Relaxed structures from a DFT study of Al on Si's site at the Si core of the 30° Shockley partial in SiC (F-43m)

They can include metastable forms and reference structures, such as a clean host or a free molecule. Learned potentials proposed many of the starting structures, and made any amorphous part.

The defect in the dipole's cell (AlC288Si287, charge -1), relaxed in r2SCAN:
576
Lattice="16.4965 -15.1155 0.7512 15.6266 15.1155 -0.6638 0 0 12.3218" pbc="T T T"
C 9.608 7.228 -0.271
Si 20.344 5.344 -0.164
C 20.322 7.226 -0.172
Si 11.405 7.854 -0.188
Si 22.092 7.859 -0.228
C 11.424 9.746 -0.167
C 16.854 2.197 -0.052
Si 13.274 2.825 -0.09
Si 18.622 2.828 -0.075
C 13.224 4.71 -0.141
C 18.573 4.714 -0.122
Si 15.005 5.337 -0.12
C 14.987 7.223 -0.131
Si 16.768 7.85 -0.127
C 16.772 9.736 -0.104
Si 13.218 10.373 -0.107
Si 18.549 10.361 -0.123
C 18.57 12.247 -0.072
Si 11.668 0.3 0.042
Si 16.937 0.31 0.034
C 13.269 12.262 -0.038
Si 15.066 12.899 -0.019
C 9.974 -0.362 0.115
Si 9.988 -2.252 0.229
Si 20.634 -2.185 0.187
C 22.52 -5.336 0.32
C 24.328 -2.765 0.337
Si 8.252 -4.816 0.365
Si 24.317 -4.677 0.39
C 8.273 -2.994 0.36
C 6.462 -5.39 0.452
Si 4.706 -2.234 0.547
Si 26.169 -2.166 0.648
C 4.737 -0.337 0.658
Si 3.049 0.319 0.743
C 31.69 -0.322 0.842
C 26.397 -0.323 0.921
Si 29.931 0.315 0.893
C 3.238 2.21 0.913
Si 5.058 2.821 0.974
Si 26.517 2.902 1.131
C 5.099 4.713 1.058
C 24.763 2.422 1.246
C 26.557 4.78 1.165
Si 6.904 5.32 1.19
Si 8.708 7.875 1.243
C 7.369 -0.501 1.259
C 8.786 2.145 1.318
C 10.526 4.701 1.33
Si 22.999 5.385 1.289
C 22.983 7.258 1.295
Si 10.566 2.81 1.385
Si 21.281 2.839 1.407
C 15.904 4.71 1.428
C 21.237 4.727 1.366
Si 12.315 5.334 1.383
Si 17.68 5.338 1.418
C 12.305 7.224 1.366
C 17.658 7.223 1.408
Si 19.434 7.848 1.379
Si 14.093 7.852 1.406
C 14.106 9.741 1.432
C 19.431 9.731 1.399
Si 15.892 10.369 1.447
C 23.01 -0.367 1.491
Al 24.721 0.51 1.505
C 14.181 2.195 1.474
C 19.517 2.205 1.469
Si 15.954 2.824 1.476
C 15.935 12.259 1.508
Si 17.72 12.894 1.496
C 12.524 -0.325 1.62
C 17.843 -0.318 1.586
Si 9.001 0.269 1.571
Si 14.28 0.309 1.584
Si 19.605 0.317 1.558
C 14.405 -12.903 1.689
Si 16.184 -12.273 1.67
C 16.232 -10.382 1.73
Si 18.016 -9.756 1.742
Si 16.22 -4.718 1.739
C 16.171 -2.833 1.689
Si 12.609 -2.21 1.706
Si 17.943 -2.202 1.686
Si 12.692 -9.732 1.777
C 12.694 -7.85 1.796
C 18.03 -7.867 1.765
Si 14.465 -7.229 1.765
Si 19.817 -7.241 1.801
C 19.805 -5.355 1.782
C 14.446 -5.345 1.752
Si 10.887 -4.735 1.816
Si 21.591 -4.719 1.832
C 10.854 -2.852 1.78
C 21.543 -2.846 1.768
Si 7.359 -2.303 1.84
Si 23.317 -2.16 1.779
C 23.416 -7.887 1.92
Si 9.135 -7.248 1.896
C 9.124 -5.378 1.908
C 25.219 -5.333 1.967
Si 5.576 -4.764 2.008
C 5.59 -2.891 2.036
Si 27.024 -4.726 2.115
Si 5.798 0.274 2.114
C 27.067 -2.842 2.193
Si 28.88 -2.212 2.263
C 2.192 -0.326 2.276
Si 0.443 0.315 2.326
C 29.038 -0.32 2.417
Si 27.287 0.316 2.479
C 5.99 2.154 2.504
C 27.378 2.225 2.64
Si 25.659 5.382 2.728
Si 7.817 2.745 2.781
Si 23.91 2.926 2.816
C 7.814 4.664 2.767
C 23.875 4.799 2.82
Si 9.607 5.322 2.842
C 9.609 7.227 2.81
C 22.17 2.217 2.943
C 13.22 4.706 2.94
Si 20.347 5.345 2.914
C 14.988 7.223 2.949
C 20.324 7.229 2.908
Si 11.404 7.855 2.893
Si 22.096 7.866 2.852
C 11.421 9.748 2.915
Si 22.25 0.315 3.038
C 11.483 2.184 2.968
C 16.857 2.197 3.027
Si 13.267 2.819 2.993
Si 18.624 2.829 3.002
C 18.575 4.715 2.957
Si 15.004 5.335 2.96
Si 16.77 7.851 2.953
C 16.778 9.74 2.976
Si 13.215 10.373 2.975
Si 18.559 10.366 2.957
C 13.261 12.263 3.046
C 18.601 12.258 3.006
C 15.19 -0.32 3.13
C 20.484 -0.31 3.128
Si 11.585 0.302 3.134
Si 16.947 0.311 3.112
Si 15.056 12.898 3.064
C 17.062 -12.904 3.199
Si 13.523 -12.269 3.248
Si 18.856 -12.275 3.212
C 13.51 -2.84 3.246
Si 15.272 -2.206 3.217
C 9.791 -0.343 3.216
C 13.569 -10.375 3.301
C 18.906 -10.384 3.283
Si 15.345 -9.75 3.279
Si 20.701 -9.763 3.339
C 15.354 -7.861 3.301
Si 11.801 -7.236 3.348
Si 17.134 -7.235 3.301
C 11.785 -5.356 3.341
C 17.118 -5.348 3.288
Si 13.552 -4.723 3.293
Si 18.9 -4.72 3.305
C 18.85 -2.834 3.251
Si 9.944 -2.219 3.314
Si 20.629 -2.194 3.265
C 10.032 -7.864 3.409
C 20.721 -7.867 3.356
Si 22.516 -7.239 3.433
C 22.52 -5.335 3.401
C 24.324 -2.753 3.414
C 6.455 -5.373 3.534
Si 8.217 -4.736 3.452
Si 24.315 -4.673 3.468
C 8.179 -2.817 3.452
Si 4.768 -2.243 3.623
Si 26.17 -2.179 3.726
C 4.949 -0.349 3.713
Si 3.148 0.303 3.805
C 31.659 -0.322 3.929
C 26.409 -0.314 4.032
Si 29.906 0.317 3.983
Si 24.739 0.538 3.961
C 3.263 2.198 3.986
Si 5.074 2.81 4.047
C 5.105 4.708 4.131
Si 26.534 2.898 4.22
C 26.552 4.772 4.248
Si 6.907 5.319 4.267
Si 8.708 7.876 4.322
C 8.752 2.127 4.417
C 24.783 2.356 4.363
C 10.518 4.692 4.412
C 21.235 4.727 4.447
Si 22.995 5.388 4.371
C 12.303 7.221 4.446
C 22.981 7.259 4.376
C 19.514 2.204 4.549
Si 10.553 2.796 4.473
Si 21.276 2.839 4.482
C 15.905 4.71 4.508
Si 12.312 5.329 4.463
Si 17.68 5.337 4.497
C 17.658 7.222 4.488
Si 14.093 7.85 4.485
Si 19.433 7.847 4.46
C 14.107 9.739 4.51
C 19.428 9.728 4.482
Si 15.893 10.369 4.525
C 23.18 -0.286 4.627
Si 14.284 0.308 4.646
Si 19.591 0.316 4.642
C 14.183 2.194 4.552
Si 15.955 2.824 4.554
C 15.937 12.259 4.582
Si 17.723 12.895 4.567
C 12.532 -0.328 4.668
C 17.834 -0.318 4.672
C 14.396 -12.901 4.771
Si 16.179 -12.271 4.75
C 16.23 -10.38 4.811
Si 18.015 -9.752 4.823
C 18.031 -7.862 4.846
Si 14.464 -7.231 4.847
C 14.445 -5.346 4.836
Si 16.218 -4.719 4.821
C 10.855 -2.857 4.836
C 16.169 -2.835 4.773
C 21.569 -2.814 4.847
Si 12.609 -2.213 4.774
Si 17.939 -2.203 4.768
Si 8.929 0.262 4.823
Si 12.692 -9.736 4.858
C 12.692 -7.854 4.879
Si 19.82 -7.235 4.882
C 19.812 -5.344 4.863
Si 10.888 -4.738 4.882
Si 21.603 -4.704 4.91
Si 23.359 -2.139 4.878
C 23.417 -7.887 4.999
Si 9.135 -7.251 4.956
C 9.125 -5.382 4.954
C 25.218 -5.331 5.047
Si 5.573 -4.769 5.1
C 5.577 -2.901 5.149
Si 7.336 -2.296 5.101
Si 27.022 -4.723 5.197
C 27.059 -2.832 5.28
Si 28.874 -2.207 5.349
C 2.205 -0.323 5.32
Si 0.451 0.315 5.38
Si 5.722 0.291 5.366
C 29.005 -0.315 5.514
Si 27.24 0.336 5.59
C 5.958 2.178 5.603
C 7.341 -0.489 5.681
C 27.381 2.229 5.73
C 7.808 4.673 5.849
Si 25.654 5.385 5.809
Si 7.798 2.76 5.872
Si 23.898 2.91 5.9
C 23.877 4.784 5.895
Si 9.606 5.324 5.923
C 9.609 7.229 5.89
Si 22.092 7.859 5.932
C 11.5 2.185 6.046
C 22.161 2.224 6.023
C 13.224 4.71 6.02
C 18.573 4.713 6.038
Si 15.005 5.337 6.04
Si 20.344 5.343 5.994
C 14.988 7.223 6.029
C 20.322 7.225 5.989
Si 16.768 7.849 6.033
Si 11.405 7.855 5.972
C 11.425 9.748 5.992
Si 18.549 10.361 6.037
Si 22.254 0.338 6.117
C 16.854 2.197 6.108
Si 13.274 2.825 6.071
Si 18.621 2.828 6.083
C 16.772 9.736 6.056
Si 13.22 10.372 6.053
C 18.571 12.247 6.088
C 13.27 12.262 6.121
Si 15.068 12.898 6.141
C 15.173 -0.32 6.213
C 20.496 -0.305 6.192
Si 11.668 0.3 6.202
Si 16.936 0.31 6.194
C 17.065 -12.904 6.273
Si 13.526 -12.268 6.333
Si 18.86 -12.276 6.286
C 13.499 -2.836 6.327
C 18.855 -2.831 6.33
Si 15.265 -2.205 6.298
Si 20.633 -2.188 6.342
C 9.974 -0.362 6.276
C 13.568 -10.376 6.383
C 18.908 -10.384 6.358
Si 15.345 -9.75 6.361
Si 20.704 -9.766 6.415
C 15.355 -7.861 6.382
C 20.722 -7.869 6.435
Si 11.796 -7.233 6.429
Si 17.135 -7.234 6.382
C 11.776 -5.35 6.422
C 17.121 -5.347 6.369
Si 13.546 -4.721 6.375
Si 18.903 -4.717 6.385
Si 9.988 -2.252 6.39
C 10.022 -7.853 6.49
Si 22.516 -7.24 6.512
C 22.519 -5.334 6.481
Si 8.252 -4.816 6.526
C 8.273 -2.994 6.521
C 24.321 -2.763 6.501
C 6.462 -5.39 6.614
Si 24.316 -4.679 6.551
Si 4.706 -2.234 6.707
Si 26.149 -2.172 6.813
C 4.738 -0.337 6.817
Si 3.051 0.319 6.903
C 31.686 -0.321 7.001
C 26.304 -0.285 7.111
Si 29.928 0.317 7.051
C 3.239 2.211 7.073
Si 5.059 2.822 7.135
C 5.099 4.714 7.219
Si 26.523 2.891 7.295
C 26.545 4.766 7.328
C 7.369 -0.501 7.419
C 24.751 2.349 7.425
Si 6.905 5.321 7.351
Si 22.994 5.389 7.448
Si 8.709 7.875 7.404
C 8.786 2.145 7.479
Si 10.566 2.81 7.546
C 10.526 4.701 7.49
C 21.234 4.729 7.528
Si 12.315 5.334 7.543
C 12.306 7.224 7.526
C 22.981 7.259 7.457
Si 19.433 7.849 7.539
C 14.18 2.195 7.635
C 19.515 2.205 7.63
Si 15.953 2.825 7.636
Si 21.274 2.844 7.565
C 15.903 4.71 7.589
Si 17.679 5.338 7.578
C 17.658 7.223 7.568
Si 14.094 7.851 7.566
C 14.107 9.741 7.592
C 19.43 9.731 7.559
Si 15.893 10.369 7.607
C 17.842 -0.318 7.748
C 23.086 -0.308 7.667
Si 9.001 0.269 7.732
Si 14.279 0.309 7.745
Si 19.6 0.319 7.717
C 15.936 12.259 7.667
Si 17.721 12.894 7.656
Si 16.186 -12.272 7.83
Si 17.942 -2.202 7.847
C 12.523 -0.325 7.781
Si 24.728 0.529 7.759
C 14.405 -12.902 7.85
C 16.232 -10.381 7.89
Si 18.017 -9.754 7.903
Si 12.689 -9.739 7.938
C 18.032 -7.864 7.926
Si 14.464 -7.232 7.926
C 14.445 -5.347 7.914
C 19.81 -5.347 7.943
Si 16.219 -4.719 7.9
C 10.854 -2.852 7.941
C 16.171 -2.834 7.85
C 21.556 -2.823 7.929
Si 12.608 -2.21 7.867
C 12.69 -7.856 7.957
Si 19.82 -7.237 7.962
Si 10.886 -4.735 7.976
Si 21.599 -4.71 7.992
Si 7.359 -2.303 8.001
Si 23.336 -2.157 7.953
C 23.416 -7.886 8.081
Si 9.135 -7.249 8.056
C 9.123 -5.378 8.069
C 25.221 -5.332 8.128
Si 5.575 -4.763 8.168
C 5.589 -2.89 8.197
Si 27.027 -4.725 8.273
C 27.069 -2.834 8.347
Si 5.799 0.274 8.274
Si 28.885 -2.215 8.421
C 2.195 -0.326 8.435
Si 0.447 0.315 8.483
C 29.036 -0.321 8.571
Si 27.299 0.323 8.659
C 5.99 2.154 8.665
C 27.382 2.225 8.804
Si 7.817 2.745 8.941
C 7.814 4.664 8.928
Si 25.66 5.383 8.892
Si 23.892 2.947 8.993
C 23.875 4.803 8.976
Si 9.608 5.321 9.003
C 9.609 7.227 8.97
Si 22.093 7.87 9.011
C 11.483 2.184 9.129
C 22.163 2.226 9.107
C 13.22 4.706 9.101
C 18.573 4.716 9.118
Si 15.004 5.335 9.121
Si 20.343 5.348 9.075
C 14.988 7.223 9.11
C 20.323 7.231 9.069
Si 11.405 7.854 9.053
Si 16.77 7.851 9.114
C 11.423 9.747 9.073
C 16.778 9.74 9.137
Si 13.217 10.372 9.134
Si 18.559 10.367 9.117
Si 22.227 0.332 9.216
C 16.855 2.198 9.187
Si 13.267 2.819 9.154
Si 18.621 2.831 9.164
C 13.265 12.262 9.203
C 18.601 12.259 9.167
Si 15.06 12.898 9.222
C 15.188 -0.32 9.289
C 20.485 -0.309 9.285
Si 11.585 0.302 9.295
Si 16.943 0.311 9.272
C 17.064 -12.903 9.359
Si 13.53 -12.266 9.41
Si 18.857 -12.274 9.372
C 18.907 -10.383 9.443
Si 15.346 -9.75 9.44
C 17.12 -5.346 9.449
C 13.509 -2.84 9.406
C 18.853 -2.832 9.412
Si 15.271 -2.206 9.378
Si 20.631 -2.192 9.431
C 9.79 -0.342 9.377
C 13.568 -10.375 9.462
Si 20.702 -9.762 9.499
C 15.355 -7.86 9.462
C 20.722 -7.865 9.516
Si 11.801 -7.236 9.51
Si 17.135 -7.234 9.463
C 11.785 -5.357 9.501
Si 13.551 -4.723 9.455
Si 18.902 -4.718 9.467
Si 9.943 -2.219 9.474
C 10.031 -7.865 9.57
Si 22.517 -7.236 9.593
C 22.522 -5.329 9.561
Si 8.217 -4.735 9.613
Si 24.32 -4.675 9.631
C 8.179 -2.816 9.612
C 24.333 -2.75 9.577
C 6.454 -5.37 9.694
Si 4.768 -2.242 9.784
Si 26.184 -2.184 9.893
C 4.949 -0.349 9.874
Si 3.148 0.304 9.966
C 31.667 -0.323 10.084
Si 29.919 0.318 10.14
Si 24.782 0.528 10.127
C 3.263 2.198 10.147
C 26.432 -0.319 10.202
Si 5.074 2.81 10.208
C 5.105 4.708 10.292
Si 26.54 2.899 10.385
C 26.551 4.772 10.41
Si 6.907 5.319 10.428
C 24.783 2.346 10.507
Si 22.991 5.397 10.533
C 22.979 7.265 10.533
Si 8.709 7.874 10.483
C 8.752 2.127 10.578
Si 10.553 2.796 10.634
C 10.518 4.692 10.574
C 21.232 4.731 10.607
Si 12.312 5.33 10.624
C 12.303 7.221 10.607
C 17.657 7.222 10.649
Si 19.433 7.848 10.621
Si 14.092 7.85 10.647
C 19.428 9.729 10.644
C 14.183 2.195 10.713
C 19.51 2.207 10.708
Si 15.955 2.824 10.716
Si 21.271 2.845 10.653
C 15.904 4.71 10.669
Si 17.68 5.338 10.659
C 14.107 9.74 10.672
Si 15.893 10.369 10.687
C 15.937 12.259 10.743
Si 17.723 12.896 10.728
C 12.531 -0.327 10.829
C 17.83 -0.318 10.828
C 23.2 -0.272 10.767
Si 14.284 0.309 10.807
Si 19.584 0.32 10.805
C 14.401 -12.9 10.929
Si 16.182 -12.27 10.911
C 16.169 -2.834 10.933
Si 12.609 -2.212 10.934
Si 17.939 -2.202 10.93
C 16.231 -10.379 10.971
Si 18.016 -9.751 10.983
Si 12.693 -9.735 11.021
C 12.692 -7.853 11.04
C 18.032 -7.86 11.006
Si 14.465 -7.231 11.008
Si 19.821 -7.233 11.043
C 14.445 -5.346 10.996
C 19.815 -5.341 11.024
Si 10.888 -4.737 11.043
Si 16.219 -4.719 10.982
C 10.855 -2.857 10.996
C 21.574 -2.808 11.009
Si 23.368 -2.138 11.045
Si 8.929 0.262 10.984
Si 9.134 -7.249 11.118
C 9.125 -5.381 11.114
Si 21.605 -4.701 11.075
C 23.417 -7.887 11.159
C 25.22 -5.333 11.208
Si 5.573 -4.768 11.261
C 5.577 -2.9 11.31
Si 7.336 -2.296 11.263
Si 27.026 -4.728 11.357
C 27.069 -2.844 11.436
Si 28.881 -2.208 11.508
C 2.206 -0.323 11.481
Si 0.452 0.315 11.541
Si 5.721 0.291 11.528
C 29.035 -0.315 11.661
C 7.341 -0.489 11.843
Si 27.276 0.327 11.761
C 5.957 2.178 11.764
C 27.388 2.23 11.888
Si 7.798 2.76 12.033
C 7.808 4.672 12.01
C 23.874 4.796 12.042
Si 25.655 5.389 11.973
Si 23.901 2.918 12.066
Si 9.605 5.323 12.085
C 11.5 2.186 12.207
C 22.161 2.225 12.181
C 20.487 -0.302 12.339
Si 22.255 0.332 12.286
C 17.066 -12.904 12.434
Si 18.86 -12.276 12.447
C 15.173 -0.319 12.373
Si 13.529 -12.267 12.494
C 13.572 -10.374 12.544
C 18.908 -10.385 12.518
Si 15.347 -9.749 12.522
C 15.356 -7.86 12.543
Si 17.136 -7.234 12.543
C 17.121 -5.347 12.529
Si 13.547 -4.72 12.535
Si 18.902 -4.717 12.547
C 13.5 -2.835 12.488
C 18.854 -2.831 12.49
Si 15.265 -2.204 12.459
Si 20.704 -9.767 12.576
C 20.722 -7.87 12.595
C 10.023 -7.848 12.65
Si 11.797 -7.23 12.591
C 11.776 -5.349 12.583
Si 22.516 -7.24 12.673
